[transition-state theory with Eckart tunneling on ωB97M-V//ωB97X-D3(BJ)] reaction of SiF4 with CH3OH to form SiF3OCH3 and HF in the gas phase (remark: this method missed its lab check on rates): log₁₀[k∞(100 °C)/(cm³ molec⁻¹ s⁻¹)] = -24.2, log₁₀[k∞(200 °C)/(cm³ molec⁻¹ s⁻¹)] = -22.0, log₁₀[k∞(300 °C)/(cm³ molec⁻¹ s⁻¹)] = -20.5, log₁₀[k∞(400 °C)/(cm³ molec⁻¹ s⁻¹)] = -19.4
[PBE0-D3(BJ)//ωB97X-D3(BJ)] gas-phase dissociative ionization e⁻ + Se(vinyl)Cl → SeCl⁺ + C2H3 + 2 e⁻ (remark: not checked against measurements): thermodynamic threshold energy at 0 K = 12.30 eV
[HSE06 hybrid DFT] B-tantalum pentoxide, Ga atom occupying a Ta lattice site (remark: a charge may not be stable; the host's gap is unsure): ε(0/-) − Ev = 1.16 eV, Ec − ε(0/-) = 3.60 eV, ε(-/2-) − Ev = 1.27 eV, Ec − ε(-/2-) = 3.49 eV
[ωB97M-V/SMD//B3LYP-D4] aqueous oxidation of the Si-Si bond of Si(AsH2)(SiH3)(OH)-SiH3 (a cluster model of silicon with arsenic) by HO2⁻, extra explicit H2O: 3, etchant: 1 mol/L, reaction type: multistep oxidation (remark: this method missed its lab check; the change with temperature is unreliable): overall free-energy barrier ΔG‡ (80 °C, largest climb from the reactants or any earlier minimum) = 31.7 kJ mol⁻¹, log10 of the per-bond transition state theory rate in s⁻¹ at 80 °C in 1 M etchant = 8.2